First-principles data

MgSiO3 glass, reaction Si-O + HBr → Si-Br + H-O of one molecule with one Si-O bond, one site chosen for a low-lying TS, bond length 1.64 Å, attacked Si neighbors: 4 O, leaving O neighbors: 2 Si + 1 Mg, angles to the bond: 124°, 130° by transition-state theory on r2SCAN+rVV10 (remark: not checked against measurements; a learned potential made the glass; other bonds change too; may be several orders of magnitude too high; the search is unsure in glasses with a metal; rough, as the saddle's unstable mode wasn't resolved; no tunnelling or back reaction) → log10 of the rate in s⁻¹, normalized per bond, at the equilibrium gas loading for 1 bar and 25 °C -29.4
LaAlO3 glass, reaction Al-O + CH3OH → Al-OCH3 + H-O of one molecule with one Al-O bond, one representative bond, r = 1.81 Å, attacked atom Al (neighbors O ×4), leaving atom O (neighbors Al ×2, La ×2, angles to the bond 94°/97°/158°) by transition-state theory on r2SCAN+rVV10 (remark: not checked against measurements; a learned potential made the glass; other bonds change too; the search is unsure in glasses with a metal; rough, as the saddle's unstable mode wasn't resolved; the attacked bond doesn't fully break; no tunnelling or back reaction) → log10 of the rate in s⁻¹, normalized per bond, at the equilibrium gas loading for 1 bar and 400 °C -19.9, log10 of the rate in s⁻¹, normalized per bond, at the equilibrium gas loading for 1 bar and 900 °C -10.2
HfSiO4 glass, reaction Hf-O + CH3OH → Hf-OCH3 + H-O of one molecule with one Hf-O bond, for one representative 2.02 Å Hf–O bond, attacked Hf coordinated by 6 O, leaving O by 3 Hf, at 113° and 147° to the breaking bond by transition-state theory on r2SCAN+rVV10 (remark: not checked against measurements; a learned potential made the glass; other bonds change too; the search is unsure in glasses with a metal; the attacked bond doesn't fully break; no tunnelling or back reaction) → log10 of the rate in s⁻¹, normalized per bond, at the equilibrium gas loading for 1 bar and 400 °C -3.9, log10 of the rate in s⁻¹, normalized per bond, at the equilibrium gas loading for 1 bar and 900 °C -0.9
TiO2 glass, reaction Ti-O + H2S → Ti-SH + H-O of one molecule with one Ti-O bond, for cleavage of one 2.08 Å bond chosen for its low transition- and final-state energies, with attack on Ti bound to 5 O and the leaving O bridging 2 Ti at 143° by transition-state theory on r2SCAN+rVV10 (remark: not checked against measurements; a learned potential made the glass; other bonds change too; the search is unsure in glasses with a metal; the attacked bond doesn't fully break; includes a lasting rearrangement of the glass; no tunnelling or back reaction) → log10 of the rate in s⁻¹, normalized per bond, at the equilibrium gas loading for 1 bar and 400 °C -1.2, log10 of the rate in s⁻¹, normalized per bond, at the equilibrium gas loading for 1 bar and 900 °C 1.4
HfAl2O5 glass, reaction Hf-O + H2 → Hf-H + H-O of one molecule with one Hf-O bond, one scissile bond of 2.09 Å picked for a low-energy TS, attacked Hf centre bearing 6 O, departing O bearing 2 Al and 1 Hf at 99° and 111° to the scissile bond by transition-state theory on r2SCAN+rVV10 (remark: not checked against measurements; a learned potential made the glass; other bonds change too; the search is unsure in glasses with a metal; rough, as the saddle's unstable mode wasn't resolved; the attacked bond doesn't fully break; no tunnelling or back reaction) → log10 of the rate in s⁻¹, normalized per bond, at the equilibrium gas loading for 1 bar and 400 °C -4.9, log10 of the rate in s⁻¹, normalized per bond, at the equilibrium gas loading for 1 bar and 900 °C -0.4